Mg4Ta3TiN8 (R-3m), O substituting for N (next to 3 Mg, 2 Ta and 1 Ti), 1 in 16
functional: DFT-r2SCAN
density of states within about 0.4 eV of the Fermi level: 0.282 states/eV per atom

monoclinic indium vanadate (C2/m), germanium replacing oxygen (site 4 of 5), 1 in 16
functional: DFT (LDA)
calculated gap between filled and empty levels: 0.252 eV